GGA-PBEsol run on a-SiO2 with 4.1 surface OH sites per nm², band of the Si-O stretch of OH bonded to Si (mixed with the bend of OH bonded to Si; motion of the slab's own bonds; the lower in wavenumber of 2 such; one mode per cell) at the reacting site after the step O-H* + O-Ru(EtCp)* → (O)2Ru* + EtCpH (earlier: Ru(EtCp)(dmpd) binds at O-H and loses dmpd as Hdmpd; dmpd = 2,4-dimethylpentadienyl), simulation cell of 1.5 nm² (remark: such values missed their lab check in r2SCAN+rVV10; one small patch, and a learned potential made the glass; the product may have lower forms) finished: ω_harm = 833 cm-1